First-principles data

| compound | space group | system | theory | remark | electron effective mass [electron masses] |
|---|---|---|---|---|---|
| CdI2 | - | sheet | r²SCAN | - | 0.48 |
| ordered Ga0.5Al0.5N | P3m1 | (11-20) biaxial strain, ε = +0.75% | LDA | - | 0.24 |
| zinc tin trioxide | R3c | (0001) biaxial strain, ε = +2% | LDA | - | 0.15 |
| marcasite-type ruthenium diarsenide | Pnnm | under uniaxial strain of +1.5% in the [010] direction | PBE | - | 0.75 |
| ordered PbZr0.5Ti0.5O3 | I4mm | (001) biaxial strain, ε = -2% | SCAN | doubtful | 0.94 |
| In2S2Te | I4_1md | - | TPSS | - | 0.25 |
| Sr3Zr2TiO9 | Cmmm | - | AM05 | - | 0.65 |
| Mn2PCl | R-3m | - | PBE+U | doubtful | 1.21 |
| SnPtS2Se2 | - | ultrathin sheet, +2% in-plane uniaxial strain perpendicular to the shortest lattice vector, other dimensions fixed | rev-vdW-DF2 | - | 0.50 |
| ordered NaTa0.5Nb0.5Se3 | R3 | - | PBE | - | 0.47 |
| CaAl2HfO6 | R32 | - | PBEsol | - | 0.72 |
| Na2InCrO4 | C2/m | - | PBE | - | 0.38 |